First-principles data

DD-PBE0 on HSE06 geometries gives a defect pair of substitutional hafnium on the silicon site and substitutional zirconium on the silicon site in low quartz (silica) (charge -1, spin 1/2, about C1 symmetry, nucleus: Zr with 4 O at 1.97 to 2.00 Å, part of the defect and with the most spin) (remark: hardly checked against measurements for such a metal; a lower, rearranged state exists; much of the isotropic part may be the PAW potential's error; the isotropic part is numerically unsure by about 3 MHz; the orbital term is left out, and may be large; the isotropic part lacks core polarization) an isotropic ⁹¹Zr hyperfine coupling a of -209 MHz.

r²SCAN on HSE06 geometries gives substitutional zirconium on the yttrium site in cubic yttrium oxide (Ia3̄) (charge 0, spin 1/2, on the Y site with 6 O at a mean 2.28 Å, about C3 symmetry, nucleus: Zr with 6 O at 2.17 to 2.25 Å, part of the defect and with the most spin) (remark: hardly checked against measurements for such a metal; much of the isotropic part may be the PAW potential's error; the isotropic part is numerically unsure by about 3 MHz; the orbital term is left out, and may be large; the isotropic part lacks core polarization; in a test radical the isotropic part was over 25% off the all-electron value) an isotropic ⁹¹Zr hyperfine coupling a of -59.9 MHz.

DD-PBE0 on HSE06 geometries gives Ge on Zr's site next to N on O's site in monoclinic ZrO2 (P21/c) (charge 0, spin 1/2, on the O site with 3 Zr at a mean 2.09 Å, about C1 symmetry, nucleus: Zr with 6 O at 2.05 to 2.31 Å and 1 N at 2.25 Å, 2.25 Å from the atom with the most spin) (remark: this charge is never the stable one; the isotropic part is numerically unsure by about 3 MHz; the isotropic part lacks core polarization) an isotropic ⁹¹Zr hyperfine coupling a of 13.3 MHz.

PBEsol on HSE06 geometries gives a defect pair of substitutional silicon on the aluminum site and substitutional zirconium on the aluminum site in alpha-alumina (R3̄c) (charge -1, spin 1/2, about C1 symmetry, nucleus: Zr with 6 O at 2.10 to 2.23 Å, part of the defect and with the most spin) (remark: hardly checked against measurements for such a metal; this charge is never the stable one; much of the isotropic part may be the PAW potential's error; the isotropic part is numerically unsure by about 3 MHz; the orbital term is left out, and may be large; the isotropic part lacks core polarization) an isotropic ⁹¹Zr hyperfine coupling a of 71.4 MHz.

DD-PBE0 on HSE06 geometries predicts that a defect pair of substitutional tungsten on the hafnium site and the oxygen vacancy in HZO (Pc) (polar orthorhombic phase, Hf and Zr in alternate (001) planes, charge +1, spin 1/2, on the O site with 2 Hf and 2 Zr at a mean 2.19 Å, about C1 symmetry, nucleus: Zr with 6 O at 2.06 to 2.23 Å, 3.41 Å from the atom with the most spin) (remark: hardly checked against measurements for such a metal; the isotropic part is numerically unsure by about 3 MHz; the isotropic part lacks core polarization) has an isotropic ⁹¹Zr hyperfine coupling a of 12.3 MHz.

HSE06 gives a defect pair of substitutional titanium on the hafnium site and substitutional zirconium on the hafnium site in baddeleyite-type hafnium oxide (charge +1, spin 1/2, about C1 symmetry, nucleus: Zr with 7 O at 2.03 to 2.24 Å, part of the defect, 2.24 Å from the atom with the most spin) (remark: hardly checked against measurements for such a metal; the isotropic part is numerically unsure by about 3 MHz; the isotropic part lacks core polarization) an isotropic ⁹¹Zr hyperfine coupling a of 8.06 MHz.

DD-PBE0 on HSE06 geometries predicts that a defect pair of substitutional titanium on the aluminum site and substitutional zirconium on the aluminum site in aluminum nitride (charge 0, spin 1, about Cs symmetry, nucleus: Zr with 5 N at 2.03 to 2.70 Å, part of the defect, 2.81 Å from the atom with the most spin) (remark: hardly checked against measurements for such a metal; the ground state is unsure; much of the isotropic part may be the PAW potential's error; the isotropic part is numerically unsure by about 3 MHz; the orbital term is left out, and may be large; the isotropic part lacks core polarization) has an isotropic ⁹¹Zr hyperfine coupling a of 14.9 MHz.

r²SCAN on HSE06 geometries gives a defect pair of a hydrogen interstitial defect and a hydrogen interstitial defect in zirconium silicate (I4₁/amd) (charge +1, spin 1/2, about C1 symmetry, nucleus: Zr with 8 O at 2.16 to 2.49 Å, with the most spin) (remark: hardly checked against measurements for such a metal; this charge is never the stable one; much of the isotropic part may be the PAW potential's error; the isotropic part is numerically unsure by about 3 MHz; the orbital term is left out, and may be large; the isotropic part lacks core polarization; in a test radical the isotropic part was over 25% off the all-electron value) an isotropic ⁹¹Zr hyperfine coupling a of 167 MHz.

r²SCAN on HSE06 geometries gives a defect pair of substitutional calcium on the gallium site and substitutional zirconium on the gallium site in monoclinic gallium oxide (charge +1, spin 1/2, on the Ga site with 6 O at a mean 2.00 Å and the Ga site with 6 O at a mean 2.00 Å, about C1 symmetry, nucleus: Zr with 6 O at 1.96 to 2.18 Å, part of the defect, 5.15 Å from the atom with the most spin) (remark: the isotropic part is numerically unsure by about 3 MHz; the isotropic part lacks core polarization; in a test radical the isotropic part was over 25% off the all-electron value) an isotropic ⁹¹Zr hyperfine coupling a of 0.12 MHz.